| formula | symmetry | case | method | remark | result |
|---|---|---|---|---|---|
| Ba3Sr2Fe3O12 | R3m, no. 160 | - | r2SCAN+U | the magnetic order is undecided | maximum local magnetic moment 3.85 Bohr magnetons; magnetic polarization J 0.52 T; abs((N_↑ − N_↓)/(N_↑ + N_↓)) at EF 98 %; energy of the lowest non-ferromagnetic order relative to the ferromagnetic state 1 meV per magnetic atom |
| NaNdSe2 | R-3m | - | GGA-PBE | - | atomic volume 28 A^3/atom |
| CrVMoO7 | P-1, no. 2 | - | r²SCAN | - | net magnetization 0.0 μ_B/atom |
| SiNBr | Pca2_1, no. 29 | start: r²SCAN | GW (G₀W₀@r2SCAN) | - | calculated energy gap 7.2 eV |
| CsY2CuTe4 | Cmcm, no. 63 | - | r²SCAN | - | net magnetization 0.0 μ_B/atom |
| K2PtF6 | P-3m1 | - | G₀W₀@r2SCAN (with r2SCAN's spin-orbit coupling added) | - | calculated Eg^dir (G0W0+SOC) 6.85 eV; calculated difference between the direct and fundamental band gaps (G0W0+SOC) 0.03 eV |
| CaAl2Si2-type BaMg2As2 | - | - | HSE | - | net magnetization 0.0 μ_B/atom |
| SiPN3 | P21 | - | G₀W₀@r2SCAN | - | calculated Eg,dir − Eg (G0W0, no excitonic effects) 0.11 eV |